Crystal  Space group  Case  Theory  Remark  Result
c-BN  -  substitutional Ti on the B site (Ti_B), total spin moment of 1 μB in the 0 charge state and 2 μB in the -1 charge state  HISS  such values missed their lab check  classical (Franck-Condon) emission energy for radiative electron capture at charge 0 0.34 eV; Franck-Condon photoionization energy for electron release from charge -1 1.37 eV; vertical emission energy for radiative capture of a hole by the defect in charge state -1 5.28 eV; vertical optical ionization energy, hole to the valence band, initial charge state 0 6.31 eV
Ir(100) with adsorbed cyclo-CCCHCH(O)CHCH  -  -  rev-vdW-DF2  -  net Bader charge of the adsorbate -0.81 e; work-function difference between the surface with and without the adsorbate, one adsorbate per 1.19 nm² -0.71 eV; upper end of the adsorbate's harmonic vibrational spectrum 3079 cm-1
HfSiO4  I41/amd  Sb on Hf's site, net spin 0 μB at charge -3 and 1 μB at charge -4  r²SCAN  one charge is never the lowest (negative U)  mass-weighted displacement ΔQ between charge states -3 and -4 3.75 amu^½ Å; maximum ionic displacement between the -3 and -4 charge states 0.27 Å
adsorbate-free Ta(110)  -  reaction ZnEt* → Zn* + Et* (further dissociation; following ZnEt2 → ZnEt* + Et*; the grafted Zn is bonded to three Ta of the surface), 1.23 nm² surface cell  r²SCAN+rVV10  -  E_ZPE(TS) − E_ZPE(initial state) -0.05 eV; ΔE_ZPE of the reaction -0.14 eV
V_Ga near the SiO2/GaN(1-100) interface  -  in GaN, 4.3 Å from interface 2, bonded to 4 N atoms  r²SCAN  one site in one model; the same calculation in HSE06 missed its lab check  defect effective U parameter centered on charge state -1 0.48 eV; defect effective U parameter centered on charge state -2 0.53 eV
breaking of the Sn-O bond in a cluster model of SnO2, Sn(OH)2F-OSn(OH)3, on reaction with HCl in the aqueous phase  -  3 additional explicit water molecules, 1 M preassociated etchant, incoming ligand binds to the metal first  ωB97M-V/SMD//B3LYP-D4  this method missed its lab check; the change with temperature is unreliable; the metal has fewer neighbors than in many solids, so may react far more easily than its film; the metal may hold too few waters; ωB97M-V's barriers on metals are below measured ones; forms with a further bridge, which can be much lower, were left out  free energy of activation ΔG_act (80 °C, max. rise from reactants or any prior minimum) 50.7 kJ mol⁻¹; log10 of the per-bond transition state theory rate in s⁻¹ at 80 °C with 1 M preformed etchant complex 5.4
Ge(110) surface with all other sites capped by H  -  band of the bend of GeH bonded to three Ge (2 modes per cell) beside the reacting site before the step AsH3(g) → AsH2* + H* (at two bonded surface atoms (bare Ge and bare Ge)), cell area 1.4 nm²  rev-vdW-DF2  not checked against measurements  IR band intensity per simulation cell (electric field along the surface normal) 1.6 km/mol
(0001) face of beta-Si3N4 carrying 6.0 NH2 sites and 6.0 NH sites per nm²  -  band of the rock of CH3 bonded to N (the 3rd highest in wavenumber of 3 such; 2 modes per cell) at the reacting site after the step N-Hf(NH2)(NMe2)2* + NH3 → N-Hf(NH2)2(NMe2)* + HNMe2 (earlier: Hf(NMe2)4 binds at N-H and loses NMe2 as HNMe2, then NH3 replaces the grafted group's NMe2 with NH2, releasing HNMe2), cell area 1.5 nm²  r²SCAN+rVV10  such values missed their lab check in r2SCAN+rVV10; the product may have lower forms  harmonic freq. (intensity-weighted avg.) 1085 cm-1; harmonic frequency ω of the deuterated analog (D for H) 833 cm-1
NH2 on AlN(0001) with 0.75 F per top Al atom  -  undissociated, 1.00 molecules/nm²  r²SCAN+rVV10  not checked against measurements; the slab has an unscreened polarization field; a bond of the surface opens  adsorption energy (negative if bound) -2.36 eV
O_i defect in amorphous In-Ga-Zn oxide, cation ratio In:Ga:Zn = 1:3:2  -  at a site where it rests at charge 0 as a peroxide ion, with O bonded to Ga at 1.94 Å, Ga at 2.12 Å, and O bonded to Zn at 2.02 Å, Ga at 2.16 Å, Zn at 2.19 Å, Fermi level at the conduction band minimum, against ½O2  r²SCAN  a learned potential made the glass; not checked against measurements, and a related check on crystals missed; one site in one model  charged-state formation energy (q = 0) 0.74 eV; charged-state formation energy (q = -2) -2.34 eV
a-InGaO (In:Ga = 1:2)  -  O atom (bonded to 1 In and 2 Ga; 2.62 Å from the defect) at an O vacancy holding one H (charge +1; as H on metal; the missing O was bonded to 1 In and 2 Ga; nearest metals Ga at 1.7 Å, In at 2.0 Å, Ga at 2.6 Å, Ga at 3.3 Å and In at 3.4 Å)  HSE06 on r²SCAN geometries  such values missed their lab check; a learned potential made the glass  ¹⁷O quadrupole coupling C_Q (eQV_zz/h) 4.65 MHz
monoclinic (P21/c) Hf0.5Zr0.5O2 with Sc on 9.38% of the cation sites and P on 9.38% of the cation sites  -  stress-free, one quasi-random Hf13Zr13Sc3P3O64 cell  PBEsol  not checked against measurements  average ion-clamped dielectric constant ε∞ 4.83
NiAl  Pm-3m  cleavage fracture on a (110) plane decorated with Cu_Ni substitutional defects, areal density of Cu 2.16 per nm² (1 every 4 planar primitive cells), neutral cell, cut across a 2.02 Å interlayer gap, mixed Ni/Al termination on each face  r²SCAN  -  normal traction Tn at rigid opening δ = 0.25 Å 21.4 GPa; normal traction Tn at rigid opening δ = 0.45 Å 26.8 GPa; normal traction Tn at rigid opening δ = 0.53 Å 27.3 GPa; normal traction Tn at rigid opening δ = 0.65 Å 26.5 GPa; normal traction Tn at rigid opening δ = 0.9 Å 22.8 GPa; normal traction Tn at rigid opening δ = 1.4 Å 13.0 GPa
HfAl2O5 in the amorphous state  -  one Ar atom  transition-state theory on rev-vdW-DF2 on r²SCAN+rVV10 geometries  not checked against measurements; a learned potential made the glass; uncertain by an order of magnitude or more; a real film may be far more permeable; in some cells the top is approximate, as no saddle converged, or one of the path's saddles is unconfirmed, so the barrier may be too low, or a lower path may be missing  median log10 gas permeability over 5 cells (mol·m⁻¹·s⁻¹·Pa⁻¹, dilute limit, 25 °C) -105.0; median log10 gas permeability over 5 cells (mol·m⁻¹·s⁻¹·Pa⁻¹, dilute limit, 200 °C) -71.5; median log10 gas permeability over 5 cells (mol·m⁻¹·s⁻¹·Pa⁻¹, dilute limit, 400 °C) -54.6
Zn2SnO4  P4122  substitutional Si on the Sn site (Si_Sn)  r²SCAN  this charge state isn't settled  Q_Bader(Si), q = +2 3.31 e
reaction Al(CH3)2Cl* → Al(CH3)2* + Cl* on Al-terminated θ-CuAl2(001) precovered with 1.1 iPr-amd per nm²  -  1.83 nm² cell, iPr-amd: N,N'-diisopropylacetamidinate  harmonic transition-state theory on RPBE//rev-vdW-DF2  may be too fast, as any rise to the separated fragments isn't counted  log10 of the forward rate constant in s⁻¹ at 200 °C 10.5; log10 of the forward rate constant in s⁻¹ at 300 °C 10.9; log10 of the forward rate constant in s⁻¹ at 400 °C 11.2; log10(reaction probability per collision from the gas) at 300 °C, site blocking by the layer ignored -5.6